DFT results

| crystal | space group | case | experiment | method | remark | m_h* (harmonic average over directions) [mₑ] |
|---|---|---|---|---|---|---|
| 4H-carborundum | - | strained +1.5% in shear between [1-100] and [11-20] | unstrained SiC (4H, P63mc): hole mass = 1 m_e (300 K) | TASK | - | 0.698 |
| tetragonal strontium tin oxide | I4/mcm | biaxially strained by +3% in the (001) plane, cell otherwise fixed | - | N12 | doubtful | 1.914 |
| cinnabar (mercury(II) sulfide) | P3221 | P = 0.5 GPa | - | rev-vdW-DF2 | - | 1.130 |
| Cu4Hf2Se5S | Pm | - | - | GGA-PBEsol | doubtful: the gap is so narrow that the bands may be inverted | 0.337 |